DFT results

Task: estimate the PBE+D4 result for the (11-20) facet of trigonal HgCd2S2Se in P3m1, no. 156 (film 4.2 angstroms in thickness).
Answer: ionization energy 5.7 eV

Q: What does r2SCAN+D3(BJ) give for a nanosheet of monoclinic ordered In0.5Ga0.5S0.25Se0.75 in Cm, no. 8 (2-layer) (remark: doubtful)?
A: The ionization energy is 6.2 eV.